Calculated properties

orthorhombic MnGa2SbO8 (space group Cmmm), at 15 GPa by r2SCAN+rVV10 → electronic density of states near the Fermi level (within about 0.4 eV) 0.209 states/eV per atom, spin polarization around the Fermi energy 76.98 %, largest local spin magnetic moment μ_spin 2.275 μB
orthorhombic La4Y4SnGe3C2 (space group Amm2) by PBEsol → electronic density of states near the Fermi level (within about 0.4 eV) 0.307 states/eV per atom